formula	symmetry	system	theory	remark	result
PdPtSn	P31m	neutral Sn vacancy (next to 3 Pd and 6 Pt), 27-atom cell	DFT-HSE06	-	density of states within about 0.4 eV of the Fermi level 0.307 states/eV per atom
Ba3Ir4Ge16	Fmmm, No. 69	point defect v(Ge)^0 (site 1 of 4), relative to the pure elements, supercell of 46 atoms	PET-OMAD-S (machine-learned potential)	-	formation energy 0.97 eV
PbS2	Pa-3	-	OFR2	doubtful: it includes the strain energy of another functional's geometry	formation energy -0.39 eV/atom
Al2TeSe4	I4/m, No. 87	-	DFT-PBEsol	-	mean electronic relative permittivity 9.581; long-wavelength refractive index (mean over directions) 3.095
LaPdCuSn2	P4/nmm, No. 129	-	DFT-r2SCAN	-	density of states within about 0.2 eV of the Fermi level 0.409 states/eV per atom
Mg4Zn3	P6/mmm, No. 191	point defect In(Mg) (14-fold site), on 1 of 24 sublattice sites	DFT-r2SCAN	-	density of states within about 0.4 eV of the Fermi level 0.294 states/eV per atom
ScZrRuGa	P4mm	neutral O interstitial, 32-atom cell	DFT-r2SCAN	-	largest shift of a host atom 0.369 Å
Rb2P3	Fmmm	neutral P vacancy (site 1 of 2), 30-atom cell, P-rich	DFT-r2SCAN	-	formation energy 1.46 eV
2H delafossite CuAlO2	-	-	DFT (LDA)	-	calculated widest gap near the Fermi level 1.993 eV; calculated gap between filled and empty levels 1.993 eV
Bi2Sb2S3Te3	P2/m, No. 10	freestanding sheet, number of layers: 3	r2SCAN+D3(BJ)	-	cleavage energy 0.29 J/m2
Cu2MnGaSe4	I-42m	-	DFT-HSE06	-	largest spin moment on one atom 4.426 μB
Mo2SSeTe2	P1, No. 1	point defect I(Se), on 1 of 6 sublattice sites	r2SCAN+rVV10	-	substitution energy 1.61 eV
Rh3Zn	I4/mmm, No. 139	point defect Zn(Rh)^0 (site 1 of 2), zinc-rich, 32 atoms/cell	MACE-MPA-0 (machine-learned potential)	-	formation energy -0.49 eV
VMoNbS6	Cm, No. 8	freestanding sheet, number of layers: 1	rVV10	-	formation energy -0.94 eV/atom
Hg2Zn3Se4Te	R3m	-	DFT-r2SCAN	-	formation energy -0.52 eV/atom
Ba4Sc3O10	I4/mmm, No. 139	point defect v(Ba)^0 (9-fold site), relative to the pure elements, supercell of 34 atoms	DFT-r2SCAN	-	formation energy 10.04 eV